| compound | symmetry | case | method | result |
|---|---|---|---|---|
| Mg3ZnTe4 | I-42m | - | HSE06 | theoretical smallest direct band-gap energy Eg,dir 2.94 eV; theoretical band gap including spin-orbit coupling 2.65 eV |
| NaTaN2 | R-3m | - | r2SCAN+rVV10 | net magnetic moment μ 0.00 μB/atom |
| KWO3 | Pm-3m, cubic | - | r2SCAN+rVV10 | E_form -2.39 eV atom⁻¹ |
| La2CuCoO6 | P2_1/c, monoclinic | - | r2SCAN | modulus of elasticity in shear 56 GPa; Young modulus 152 GPa |
| Sr2InMoO5N(1 3 0) surface | Cmc2_1, orthorhombic | - | r2SCAN | E_surf 0.55 J m-2 |
| LaPt | Pnma, orthorhombic | - | r2SCAN | cell volume per atom 25.3 Å³ per atom |
| Pa3AsN4 | Cmcm, orthorhombic | temperature: 1600 | PET-MAD corrected by r2SCAN, by classical dynamics | linear thermal expansivity α averaged over 300–1600 K in molecular dynamics with a DFT-corrected ML force field 9.0 ×10⁻⁶ K⁻¹ |
| Fe2Co4NiAl3 | R-3m, rhombohedral | - | r2SCAN | cell volume per atom 11.5 Å³ per atom |